NbW2 (P-3m1, no. 164) / DFT-PBEsol / lattice constant a 4.509 Å / lattice constant c 2.757 Å / density 15.75 g/cm³ / mean distance to the nearest neighbour 2.756 Å
BaAg2As2 (I4/mmm, no. 139), at p = 20 GPa / DFT-PBEsol / lattice constant a 4.199 Å / lattice constant c 10.60 Å / density 8.935 g/cm³ / mean distance to the nearest neighbour 2.629 Å / mean distance from the Ag site to its 4 nearest neighbours 2.545 Å
Mg3SSe2 (P3m1, no. 156), -1.5% uniaxial strain parallel to [11-20] / DFT-PBE / lattice constant a 4.169 Å / lattice constant c 10.25 Å / density 2.862 g/cm³ / mean distance to the nearest neighbour 2.521 Å / shortest distance from Mg to its first shell of neighbours 2.464 Å / longest distance from Mg to its first shell of neighbours 2.592 Å
ordered Si1.5Ge0.5C (Imm2, no. 44) / DFT-r2SCAN / lattice constant a 3.239 Å / lattice constant b 10.12 Å / lattice constant c 4.806 Å / density 3.815 g/cm³ / mean distance to the nearest neighbour 1.984 Å / shortest distance from Si to its first shell of neighbours 1.917 Å
Ti2VNb6O21 (Cm, no. 8) / PBE+U / lattice constant a 20.67 Å / lattice constant b 3.861 Å / lattice constant c 12.14 Å / β of the conventional cell 120.5 °
YPt5 (P6/mmm, no. 191) / DFT-PBEsol / lattice constant a 5.275 Å / lattice constant c 4.407 Å / density 16.64 g/cm³ / mean distance to the nearest neighbour 2.719 Å
rutile vanadium(IV) oxide, (110)-plane biaxial strain: -1.2% / DFT-PBEsol / lattice constant a 4.521 Å / lattice constant c 2.772 Å / density 4.862 g/cm³ / mean distance to the nearest neighbour 1.893 Å / shortest distance from O to its first shell of neighbours 1.887 Å / longest distance from O to its first shell of neighbours 1.921 Å; vs experimental value: unstrained VO2 (rutile, P42/mnm): a = 4.54 Å (X-ray diffraction); unstrained VO2 (tetragonal, P42/mnm): density = 4.65 g/cm³ (theoretical density)
GeBiSbTe4, freestanding sheet / DFT-PBE / lattice constant a 4.297 Å / lattice constant b 7.455 Å / mean distance to the nearest neighbour 2.995 Å / height between the outermost atoms 11.28 Å / shortest distance from Ge to its first shell of neighbours 2.840 Å / longest distance from Ge to its first shell of neighbours 2.852 Å